{"compound": "NaSrSb", "space_group": "F4̄3m", "method": "PBEsol", "V/N [Å³ per atom]": 36.1}
{"compound": "LaAg₂AlIn", "space_group": "I4mm", "system": "superlattice, 3/3 stacking", "method": "r²SCAN", "V/N [Å³ per atom]": 23.1}